[HSE06 on r²SCAN geometries] interstitial Zn in organosilicate glass (SiCOH) with a CH3/Si ratio of 2/3, charge state +2, EF at midgap, averaged over the lowest-energy site of each cell (remark: not checked against measurements; the glass is a bond-switching model): insertion energy relative to an isolated Zn atom = 1.82 eV
[PBE0-D3(BJ)/SMD//B3LYP-D4] splitting of the silicon model compound Si(SiH3)2(OH)-SiH3 at the Si-Si bond by the H2F3⁻ anion in water, explicit solvation by 3 further H2O, 1 mol dm⁻³ etchant, by an associative mechanism (remark: this method missed its lab check; the change with temperature is unreliable): log10 of the pseudo-first-order Eyring rate constant per bond in s⁻¹ at 80 °C and 1 mol/L etchant = -1.0
[HISS] near-interface Ge dangling bond backed by three Ge, Al2O3 on Ge(001), 0.7 Å into the Ge from interface 1, the upper (001) face of Ge against Al2O3, total charge +1, reaction: among the atoms of Ge-H + H in a bond of the channel, a step that breaks Ge-Ge, Ge-H, Ge-O and Ge-H and forms Ge-Ge, Ge-O and O-H (remark: one path at one site in one model; a more direct path may be much lower; an end point may not be fully relaxed; more than one step, with one saddle converged; the path dips below its end; not checked against measurements): reverse energy barrier = 1.98 eV
[HSE06] bixbyite indium sesquioxide, vacancy-vacancy pair (VIn–VO), charge 0, spin 1/2, on the In site with 6 O at a mean 2.19 Å, about C1 symmetry, nucleus: In with 6 O at 2.09 to 2.22 Å, 2.17 Å from the atom with the most spin (remark: this charge is never the stable one; the isotropic part lacks core polarization): smallest-magnitude principal value of the ¹¹⁵In hyperfine tensor = -100 MHz, principal ¹¹⁵In hyperfine coupling constant of intermediate magnitude = -103 MHz, ¹¹⁵In HFC tensor principal value of greatest magnitude = -111 MHz